First-principles data

formula & space group & case & functional & remark & ΔE_f [eV per atom] & expt. \\
\hline
V₆AlSn & Pm-3 & - & r²SCAN & - & -0.14 & - \\
Sn3Pb3C4Ge2 & Pmm2 & - & GGA-PBEsol & - & 0.95 & - \\
Y₂NiIn & P2₁/m & - & r²SCAN & - & -0.47 & - \\
Ni7CuN2 & P4/mmm & - & LAK & doubtful: it includes the strain energy of another functional's geometry & 0.06 & - \\
Fe₂Pt₂Ni₅ & C2/m & - & r2SCAN-L & doubtful: it includes the strain energy of another functional's geometry & -0.04 & - \\
Y₄Au₂ZnGa & R-3m & - & LDA & doubtful: it includes the strain energy of another functional's geometry & -0.68 & - \\
InGaAl₅P₇ & R3m & - & r2SCAN+rVV10 & doubtful: it includes the strain energy of another functional's geometry & -0.63 & - \\
Pt₅Ni₃ & I-4m2 & - & r2SCAN-L & doubtful: it includes the strain energy of another functional's geometry & -0.04 & - \\
Ir₃PtAl₄ & R-3m & - & vdW-DF-cx & doubtful: it includes the strain energy of another functional's geometry & -0.87 & - \\
Fe₃Pt₂Pd₃ & P-4m2 & - & r²SCAN & - & -0.20 & - \\
Pb₂Cd₂SeTe₃ & I4/mmm & - & LDA & doubtful: it includes the strain energy of another functional's geometry & -0.29 & - \\
cadmium tin arsenide (CdSnAs₂) & Ama2 & - & HSE & doubtful: it includes the strain energy of another functional's geometry & -0.16 & CdSnAs2 (I-42d): formation enthalpy = -60.7 kJ/mol \\
Hf2TaS5Te & Cm & - & HSE06+D3(BJ) & doubtful: it includes the strain energy of another functional's geometry & -1.45 & - \\
TiVB₂ & P2₁/c & - & r²SCAN & - & -0.88 & - \\
Cu₂AuIn₄ & C2/m & - & AM05 & doubtful: it includes the strain energy of another functional's geometry & -0.06 & - \\
TiRuRhIn & F-43m & - & r²SCAN & - & -0.66 & - \\
AgCa2AlTe4 & I-42m & - & MACE-MPA-0 (machine-learned potential) & - & -0.86 & - \\
Mg₂Pt₉Ni & P4/mmm & - & optB86b-vdW & - & -0.42 & - \\
HfTiRuNi & P4mm & - & SevenNet-l3i5 (machine-learned potential) & - & -0.60 & - \\
PtPdGe₂Si₂ & R-3m & - & GGA-PBEsol & - & -0.31 & - \\
La₆Pt₂Au & P-31m & - & vdW-DF3-opt1 & - & -0.56 & - \\
half-Heusler TiNiGe & - & - & LDA & - & -0.79 & - \\
SnSi7C2 & Cm & - & r2SCAN-L & doubtful: it includes the strain energy of another functional's geometry & 0.24 & - \\
Na₂CdSiSeS₃ & Cmm2 & - & GGA-PBEsol & - & -0.87 & - \\
C₂₀H₁₄P₂O₂ & P-1 & - & HSE06+D3(BJ) & doubtful: it includes the strain energy of another functional's geometry & -0.04 & - \\
CaMg5Ga2 & Immm & - & PET-OMAD-S (machine-learned potential) & - & -0.19 & - \\
Hf₂AuNiCu₂In₂ & P-4m2 & - & GGA-PBEsol & - & -0.33 & - \\
Ba₃ZnAlSn₂ & Imm2 & - & vdW-DF-cx & doubtful: it includes the strain energy of another functional's geometry & -0.55 & - \\
Ca₂MgTl₄Al₂ & P-1 & P-1-type order, 33% pairs of dissimilar atoms & GGA-PBEsol & - & -0.16 & - \\
Ti₂TaAl & P4/mmm & - & GGA-PBEsol & - & -0.22 & - \\
InGa₂B₂As₅ & R3m & - & GGA-PBEsol & - & 0.09 & - \\
Hf2V6SiGe3 & C2 & - & GGA-PBEsol & - & -0.34 & - \\